Simulation summary

Calculations on Mo$_{3}$N$_{3}$H (P$\bar{3}$m1) with r²SCAN yield a magnetic moment of 0.00 μB/atom.
Experimentally, Ga2Te3 (defect zincblende, F-43m) has a band gap of 1.35 eV. With an optimally tuned hybrid with spin-orbit coupling, we obtain for gallium telluride (Ga$_{2}$Te$_{3}$) (Cc) a calculated bandgap of 1.34 eV.
Calculations on intermetallic Zr$_{2}$Ti$_{5}$Al$_{13}$ (P4/mmm) with r²SCAN yield a crystallographic density D$_{x}$ of 3.90 g/cm³, a decomposition energy (negative if stable) of 91 meV per atom, an E$_{coh}$ of 4.49 eV atom⁻¹ and an electronic density of states at the Fermi level N(E$_{F}$) of 0.50 per eV per atom.
With r2SCAN+rVV10, we obtain for SiPSe (Pnna) an atomic volume of 23.2 A^3/atom.
With r²SCAN, we obtain for Zr11N12 (R-3m) a shear modulus of elasticity of 115 GPa and an E-modulus of 296 GPa.
Calculations on lithium tin sulfide (LiSn$_{4}$S$_{8}$) (F$\bar{4}$3m) with r²SCAN yield a shear modulus of elasticity of 22 GPa and an E-modulus of 58 GPa.
Calculations on the (011) facet of lithium bismuth oxide (LiBiO$_{3}$) (Pccn) with r²SCAN yield a surface formation energy of 1.31 J/m2.
Calculations on ZnGa$_{2}$SiP$_{4}$ (I$\bar{4}$2m) with HSE06 yield a magnetic moment of 0.00 μB/atom.
Calculations on ZnMoTeO$_{6}$ (P2$_{1}$2$_{1}$2) with r2SCAN+D4 yield a magnetic moment of 0.00 μB/atom.
Calculations on calcium magnesium molybdenum selenide (CaMgMo$_{6}$Se$_{8}$) (P$\bar{1}$) with HSE06 yield a calculated bandgap of 1.81 eV.
Calculations on copper zirconium oxide (CuZrO$_{3}$) (P2$_{1}$/c) with r2SCAN+U+rVV10 yield a calculated bandgap of 1.60 eV.
Calculations on magnesium zinc telluride (Mg$_{3}$ZnTe$_{4}$) (P$\bar{4}$3m) with r²SCAN yield a calculated bandgap of 2.42 eV.